Computed values

| Crystal | Space group | Case | Method | Result |
|---|---|---|---|---|
| La1 Sb3 | Pm-3m | - | r2SCAN+rVV10 | mean energy of the filled antimony 5p states measured from the Fermi level -2.91 eV |
| Ca2 Ir1 N2 Ni1 | P42/mnm | 193Ir Mössbauer effect | r2SCAN | δIS (Ir, rel. to Ir metal) 2.00 mm/s |
| Fe1 Rh1 Sc1 Zr1 | P4mm | - | r2SCAN | mean atomic volume 16.4 Å³ per atom |
| Al1 As3 Sr3 | Cmce | - | r2SCAN+rVV10 shifted to the HSE06 gap | theoretical blueshift of the absorption onset from the bandgap 0.30 eV; absorption threshold for vertical transitions at α = 10 μm⁻¹ 2.37 eV; direct absorption coefficient at 589 nm 4.7 per μm; η_max of an ideal 0.5 μm thick solar cell (direct transitions only) 21.3 % |
| Ag1 Pd4 Te1 | P21/m | - | r2SCAN | interband part of Im ε(ω) at a photon energy of 0.5 eV 74; interband part of Im ε(ω) at a photon energy of 0.75 eV 49; interband part of Im ε(ω) at a photon energy of 1 eV 37; interband part of Im ε(ω) at a photon energy of 1.25 eV 28; interband part of Im ε(ω) at a photon energy of 1.5 eV 25; interband part of Im ε(ω) at a photon energy of 2 eV 17 |
| Mg14 Ni1 O16 Zn1 | P4/mmm | - | HSE06 | theoretical band gap Eg 5.65 eV |
| Ca1 Ge1 Mg3 N4 | I41/a | - | r2SCAN | theoretical smallest valence-to-conduction band separation at the same k-point 2.88 eV |
| TlSrLaBr6 | P-31c | - | r2SCAN shifted to the HSE06 gap + SOC | refractive index for 589 nm light polarised normal to the c axis 1.86; n (E ∥ c, λ = 589 nm) 1.83 |